Crystal & Symmetry & Case & Method & Result \\
\hline
fluorite-type PtAl$_2$ & - & $\mathrm{Ga_{Al}}$, 1 in 16 & PET-OMat-S (machine-learned potential) & substitutional energy 0.42 eV \\
SrCo$_2$As$_2$ & I4/mmm, No. 139 & - & PET-OMat-S (machine-learned potential) & formation energy from the elements -0.61 eV/atom \\